Calculated properties

r²SCAN+rVV10 gives potassium gold selenide (KAuSe2) (#127) (300 K) a κph of 3.1 W/m-K, a monoisotopic lattice thermal conductivity of 3.1 W/m-K, a lattice thermal conductivity κL for 100 nm grains of 2.4 W/m-K, a lattice thermal diffusivity (D_lat) of 2.1 mm²/s, a CV/V of 1.48 MJ/(m³ K) and a heat-capacity-weighted mean anharmonic linewidth relative to frequency (%) of 2.6.
r²SCAN+U predicts that yttrium manganese fluoride (YMnF5) (#15) has a u_rms(Y) along a at 298 K of 0.078 Å, a square root of the b-axis mean-square displacement of Y at 298 K of 0.085 Å, an rms thermal displacement of Y atoms parallel to c at 298 K of 0.085 Å, a u_rms(Mn) along a at 298 K of 0.085 Å, a square root of the b-axis mean-square displacement of Mn at 298 K of 0.094 Å and an rms thermal displacement of Mn atoms parallel to c at 298 K of 0.092 Å.
r2SCAN meta-GGA gives ScRb2Si4O10F (#87) (300 K) a phonon frequency at 50% of cumulative κ_lat (grain size 100 nm) of 126 1/cm and a phonon frequency at 90% of cumulative κ_lat (grain size 100 nm) of 414 1/cm.
r²SCAN+rVV10 gives orthorhombic silicon diphosphide (#55) a u_rms(Si) along a at 298 K of 0.099 Å, a square root of the b-axis mean-square displacement of Si at 298 K of 0.112 Å, an rms thermal displacement of Si atoms parallel to c at 298 K of 0.081 Å, a u_rms(P) along a at 298 K of 0.104 Å, a square root of the b-axis mean-square displacement of P at 298 K of 0.111 Å and an rms thermal displacement of P atoms parallel to c at 298 K of 0.087 Å.
r²SCAN+SOC gives 1T-ZrS2 (P-3m1) (remark: The undoped crystal's own electrons and holes change the coefficient by 10 μV/K or more up to 10¹⁸ per cm³ at 900 K, and the second set's often at heavier doping and lower temperature too. Those values hang on the gap, and on giving electrons and holes the same relaxation time. r2SCAN usually makes a gap too narrow. HSE06 gives these bands a gap of 1.66 eV) a S_undoped(600 K) with DOS scattering of 215 μV/K and a S_undoped(900 K) with DOS scattering of 210 μV/K.
HSE06+SOC predicts that free carriers (electrons) in Au3GeP7 (#11) has a 900 K Seebeck coefficient when doped to 1e+18 carriers per cubic centimeter of -8 μV/K, a 900 K Seebeck coefficient when doped to 1e+19 carriers per cubic centimeter of -15 μV/K, a 900 K Seebeck coefficient when doped to 1e+20 carriers per cubic centimeter of -70 μV/K and a 900 K Seebeck coefficient when doped to 1e+21 carriers per cubic centimeter of -57 μV/K.
HSE06+SOC predicts that MgIn2Se4 (magnesium indium selenide) (#166) has a relaxation-time-normalized electrical conductivity of the undoped crystal parallel to the a axis at 900 K of 0.0055 ×10¹⁸ per Ω m s and an intrinsic electrical conductivity in the c direction divided by the relaxation time at 900 K of 0.0041 ×10¹⁸ per Ω m s.
r²SCAN+rVV10 predicts that Sc3AsTe3 (#176) (300 K) has a median phonon group velocity (heat-carrying modes, minimum-κ direction) of 1.5 km/s and a median lifetime of the phonons responsible for heat conduction along the hardest heat-flow direction of 28 ps.
r2SCAN meta-GGA gives In2BaSi3O10 (#11) a vib. free energy (50 K) of 83 meV/atom, a vib. free energy (100 K) of 81 meV/atom, a vib. free energy (200 K) of 73 meV/atom, a vib. free energy (298 K) of 58 meV/atom, a vib. free energy (600 K) of -22 meV/atom and a vib. free energy (1000 K) of -179 meV/atom.
r²SCAN+SOC predicts that electrons in BaSrAuSb (F-43m) (remark: The undoped crystal's own electrons and holes change the coefficient by 10 μV/K or more up to 10¹⁹ per cm³ at 900 K, and the second set's often at heavier doping and lower temperature too. Those values hang on the gap, and on giving electrons and holes the same relaxation time. r2SCAN usually makes a gap too narrow. HSE06 gives these bands a gap of 0.85 eV) has a maximum S²σ/τ at room temperature for abs(S) ≥ 100 μV/K of 25 ×10¹⁰ W/(m K² s).
r2SCAN meta-GGA predicts that yttrium gallium silicide (Y2Ga3Si) (#25) has a ρ (I ∥ a) at room temperature of 54 μΩ cm, a resistivity ρb at room temperature of 27 μΩ cm and a resistivity parallel to c at room temperature of 32 μΩ cm.
r2SCAN meta-GGA predicts that magnesium zinc fluoride (MgZn2F6) (#136) has a total (electronic + ionic) dielectric constant of 7.
r²SCAN+rVV10 and r²SCAN gives silver scandium telluride (AgScTe2) (#164) a band center of the strongest IR absorption of 164 1/cm, a maximum IR mode intensity of 1240 km/mol, an IR intensity summed over all modes of 1559 km/mol and a highest infrared-active longitudinal optical mode frequency of 250 1/cm.
HSE06+SOC gives free carriers (electrons) in cubic perovskite strontium metasilicate a maximum S²σ/τ at room temperature of 2.4 ×10¹⁰ W/(m K² s), a maximum S²σ/τ at 600 K of 6.7 ×10¹⁰ W/(m K² s) and a maximum S²σ/τ at 900 K of 12 ×10¹⁰ W/(m K² s).
r²SCAN+rVV10 gives calcium tin sulfide (Ca2SnS4) (#62) a calculated smallest valence-to-conduction band separation at the same k-point of 2.77 eV and a calculated band-gap energy (incl. SOC) of 2.76 eV. When Ca2SnS4 (orthorhombic) is measured, the band gap is 2.32 eV.
r2SCAN meta-GGA gives magnesium scandium niobium oxide (Mg2ScNbO6) (#146) an effective e33 along the optimum direction of 1.13 C m⁻², a largest longitudinal piezoelectric charge coefficient of 7.0 pC/N, a highest shear-mode piezoelectric charge coefficient of 14.3 pC/N, a magnitude of dh of 0.8 pC/N, a longitudinal piezoelectric g constant maximised over direction of 37.5 mV m/N and a max. coupling kt² of 2.5 %.